Computed values

According to HSE06 ΔSCF on r2SCAN geometries, the metal atom (of those within 4 Å) whose 1s level changes most at an O vacancy (charge +2) in amorphous 3:1:2 indium-gallium-zinc oxide (remark: not checked against measurements; a learned potential made the glass; some sites aren't minima in HSE06; some sites include a lasting rearrangement of the glass) has a scatter (1σ) of the core-level In 3d binding-energy shift (over 17 sites where that is In) of 0.24 eV. According to HSE06 ΔSCF on r2SCAN geometries, the nearest metal to an H on metal at an O vacancy holding two H (charge +2) in amorphous ternary oxide containing indium and zinc in a mole ratio of 1 to 1 (remark: not checked against measurements; a learned potential made the glass; some sites include a lasting rearrangement of the glass) has a scatter (1σ) of the core-level In 3d binding-energy shift (over 4 sites where that is In) of 0.24 eV. At the HSE06 ΔSCF on r2SCAN geometries level, the metal atom (of those within 4 Å) whose 1s level changes most at an O vacancy (charge +2) in amorphous 3:2:1 indium-gallium-zinc oxide (remark: not checked against measurements; a learned potential made the glass; some sites aren't minima in HSE06; some sites include a lasting rearrangement of the glass) shows a scatter (1σ) of the core-level In 3d binding-energy shift (over 18 sites where that is In) of 0.19 eV. According to r2SCAN ΔSCF, the nearest metal to an H on metal at an O vacancy holding two H (charge +2) in amorphous ternary oxide containing indium and zinc in a mole ratio of 2 to 1 (remark: not checked against measurements; a learned potential made the glass; some sites include a lasting rearrangement of the glass) has a scatter (1σ) of the core-level In 3d binding-energy shift (over 6 sites where that is In) of 0.23 eV. According to HSE06 ΔSCF on r2SCAN geometries, the metal atom (of those within 4 Å) whose 1s level changes most at an O vacancy (charge +2) in amorphous InGaZnO4 of low density (5.24 g/cm³) (remark: not checked against measurements; a learned potential made the glass; some sites aren't minima in HSE06; some sites include a lasting rearrangement of the glass) has a scatter (1σ) of the core-level In 3d binding-energy shift (over 6 sites where that is In) of 0.38 eV. At the r2SCAN ΔSCF level, the metal atom (of those within 4 Å) whose 1s level changes most at an O vacancy (charge +2) in amorphous ternary oxide containing indium and gallium in a mole ratio of 1 to 1 (remark: not checked against measurements; a learned potential made the glass; some sites aren't minima in HSE06; some sites include a lasting rearrangement of the glass) shows a scatter (1σ) of the core-level In 3d binding-energy shift (over 27 sites where that is In) of 0.36 eV.